1. Al3GaO6 (R32): MACE-MPA-0 (machine-learned potential) total energy with respect to the R3-ordered phase 7.849 meV per atom
2. SnGe15 (P3m1): DFT (LDA) average volume per atom 22.5 Å^3/atom
3. Mo2VN3 (P-3m1), at 1.5 GPa: SCAN density of electronic states g(E) within roughly 0.2 eV on either side of the Fermi level 0.646 states/eV per atom
4. monoclinic CuGaSiO4 (Cc), +1% biaxial strain in the (001) plane: DFT (r2SCAN) (remark: doubtful) direction-averaged hole mass m_h (harmonic mean) 4.577 mₑ
5. zinc-blende InP (F-43m), +1% biaxial strain in the (001) plane, other dimensions held: GW (G₀W₀@PBE) calculated smallest valence-to-conduction band gap at the same k-point 0.741 eV [observed: unstrained InP (cubic (-43m), F-43m): band gap = 1.35 eV]
6. orthorhombic CuCoNi2Al4 (Pmmm), +2% uniaxial strain along [010]: DFT (PBEsol) average volume per atom 11.9 Å^3/atom
7. CsCl-type PdLi: MACE-MPA-0 (machine-learned potential) longitudinal wave speed c_L in a polycrystal 3.839 km s⁻¹, speed of sound (shear waves, polycrystal) 2.111 km s⁻¹, Debye temperature (elastic) 294.4 K
8. rhombohedral In5Ga2PAs6 (R3m), -1.5% biaxial strain in the (0001) plane: DFT (PBEsol) strain along the (0001) plane normal 0.904 %
9. tetragonal HfGeTi2O8 (P422), at 20 GPa: DFT (PBE) calculated band gap 0.73 eV
10. γ-P3N5, -1.2% uniaxial strain along [001]: DFT (PBEsol) first-shell N bond distance (max.) 1.747 Å, average Poisson strain 0.086 %
11. Li3PS2Se2 (Fmm2): GW (G₀W₀@PBE) calculated band gap 3.40 eV
12. trigonal Ga3Ti2AlO9 (P-3m1): DFT (PBE) crystallographic density D_x 4.293 g/cc, avg. NN distance r_NN 1.937 Å, unit-cell edge length a 5.487 Å, c lattice constant 7.060 Å, avg. NN distance at the Ga site (12 neighbors) 2.739 Å
13. orthorhombic Cu12Sn3Sb (Pmm2): DFT (PBEsol) crystallographic density D_x 9.239 g/cc, avg. NN distance r_NN 2.599 Å, unit-cell edge length a 4.256 Å, b 5.413 Å, c lattice constant 9.676 Å, avg. NN distance at the Cu site (12 neighbors) 2.697 Å
14. orthorhombic CoMnCS (Pmn21): MACE-MPA-0 (machine-learned potential) (remark: doubtful: it relaxed to a cell whose proportions differ from the given one's by over 8%) bulk modulus K 111 GPa
15. orthorhombic SrCaTi2O6 (Cmcm), -1% biaxial strain in the (001) plane: DFT (PBEsol) average volume per atom 11.4 Å^3/atom
16. trigonal Mo2SeTe3 (P3m1), at 2 GPa: rev-vdW-DF2 volume strain ε_V -4.239 %
17. orthorhombic GaAl5As6 (Pmm2), -1.5% biaxial strain in the (001) plane: HSE06@PBE calculated smallest valence-to-conduction band gap at the same k-point 2.158 eV
18. HfSiC2 (P3m1): MACE-MPA-0 (machine-learned potential) lowest zone-centre optic mode frequency (negative when imaginary) -32.30 1/cm
19. monoclinic Fe2WMoO8 (P2): DFT (PBE) formation energy per atom -1.73 eV atom⁻¹
20. bcc Au: WC mean magnitude of the group velocity on the Fermi surface 13.93 10⁵ m/s
21. monoclinic Hf2ZrTiSi4 (Pm): rev-vdW-DF2 density of electronic states g(E) within roughly 0.2 eV on either side of the Fermi level 0.261 states/eV per atom
22. trigonal Pb2Si4CGe5 (P3m1): DFT (r2SCAN) formation energy per atom 0.47 eV atom⁻¹
23. gamma′-Cu3Al, -3% biaxial strain in the (001) plane: WC density of electronic states g(E) within roughly 0.2 eV on either side of the Fermi level 0.282 states/eV per atom
24. CsRbFCl (P4mm), +1.5% uniaxial strain along [110]: DFT (PBE) average volume per atom 35.9 Å^3/atom
25. trigonal Zn4S3Se (P3m1): DFT (PBEsol) direction-averaged hole mass m_h (harmonic mean) 0.366 mₑ
26. MoSeTe (R3m), +4.5% shear strain between [1-100] and [0001]: PBE+D3(BJ) (remark: without LO-TO splitting) maximum zone-center phonon frequency (no LO-TO splitting) 318 1/cm
27. hexagonal close-packed Ru, -0.75% biaxial strain in the (10-10) plane: rSCAN density of electronic states g(E) within roughly 0.2 eV on either side of the Fermi level 0.768 states/eV per atom, mean magnitude of the group velocity on the Fermi surface 6.778 10⁵ m/s
28. tetragonal HfZr2SiO8 (P-4m2): DFT (PBE) average volume per atom 11.0 Å^3/atom
29. orthorhombic Al3PAs2 (Imm2), at 6 GPa: CHGNet 0.3.0 (machine-learned potential) lowest zone-centre optic mode frequency (negative when imaginary) -65.72 1/cm
30. rhombohedral MgScAlO4 (R3m), -1.6% uniaxial strain along [11-20]: rigid-ion Morse (force field) strain energy 1.528 meV per atom, uniaxial stress (tension positive) -2.903 GPa
31. TiSi2O6 (C222): DFT (PBEsol) formation energy per atom -2.93 eV atom⁻¹
32. orthorhombic Sn3GeO8 (Immm), +0.75% uniaxial strain along [010]: DFT (PBE) strain energy 0.500 meV per atom, uniaxial stress (tension positive) 2.060 GPa